Computed values

In/Ta co-substituted HfO2 (monoclinic, P21/c) with cation fractions of 3.12% and 3.12%, respectively (zero stress, one Hf30InTaO64 special quasirandom structure (SQS)) was studied in HSE06 on r2SCAN+rVV10 geometries (remark: not checked against measurements), where its energy relative to the polar Pca21 phase equals -66.3 meV per formula unit.
Within transition-state theory on HSE06-D3(BJ)//r2SCAN+rVV10, bis(ethylcyclopentadienyl)ruthenium adsorbed on a full inhibitor layer of CF3COOH (bound by CF3COOH + OH* → C2O2F3* + H2O; 3.4 per nm²), less one molecule per cell, on amorphous SiO2 surface with an OH density of 4.1 nm⁻² (surface cell area 1.45 nm², p = 10 Pa) (remark: not checked against measurements; one patch of a glass that a learned potential made; the slab has a lower form; with estimated vibrations) is found to have a log10 of the equilibrium fractional coverage by the intact molecule, ignoring reactions (250 °C) of -7.5.
the elementary step Co(cyclo[CCHCHCHCH])* → Co* + cyclo[CCHCHCHCH]* over CoSi2(111) with Si termination was studied in r2SCAN+rVV10//rev-vdW-DF2 (remark: this method puts whole depositions too far uphill), where its reaction energy (each species adsorbed separately) equals 0.36 eV.
N on O's site in amorphous InGaZnO4 of low density (5.53 g/cm³) (at an O site originally bonded to Ga at 1.83 Å, Zn at 1.98 Å, In at 2.16 Å, Zn at 2.49 Å) was studied in HSE06 (remark: a learned potential made the glass; not checked against measurements, and a related check on crystals missed; the RPA puts such levels lower in energy; one site in one model), where its transition level below conduction band (+1/-1) equals 1.10 eV.
Within transition-state theory on ωB97M-V//r2SCAN+rVV10, tricarbonyl(trimethylenemethane)ruthenium adsorbed on a full inhibitor layer of bis(dimethylamino)dimethylsilane (bound by SiMe2(NMe2)2 + H* → SiC4H12N* + C2H7N; 1.7 per nm²), less one molecule per cell, on amorphous HfO2 surface with an OH density of 6.7 nm⁻² (surface cell area 1.19 nm², p = 10 Pa) (remark: not checked against measurements; one patch of a glass that a learned potential made; with estimated vibrations) is found to have a log10 of the equilibrium fractional coverage by the intact molecule, ignoring reactions (250 °C) of -3.8.
Within PBEsol, nitrogen atoms inserted at random interstitial positions in tetragonal tungsten silicide (I4/mmm, no. 139) (3.2 for every 100 atomic sites of the perfect crystal) is found to have a root-mean-square displacement of the atoms from their lattice sites of 0.09 Å, a largest principal strain against the perfect crystal at equal volume (in any cell, uncertain by up to 2 points) of 0.9 %, a mean number of Si neighbors of an interstitial of 2.2 and a mean number of W neighbors of an interstitial of 2.
Si2 on Si-terminated NiSi2(111) was studied in RPBE//rev-vdW-DF2 (remark: the same calculation in rev-vdW-DF2 missed its lab check; an adsorbate's atoms are at most weakly bonded to each other; some starts fell apart, so it may be short-lived), where its formation energy (against SiH4(g) and H2(g)) equals 0.89 eV.
loss of one I atom from adsorbed SiHI2 to the surface, forming SiHI* and I*, on Si-terminated NbSi2(10-12) was studied in rev-vdW-DF2 (remark: this method missed its lab check; no saddle, as the path falls straight to the products), where its energy of the proposed path's top above the adsorbed reactant equals 0.05 eV.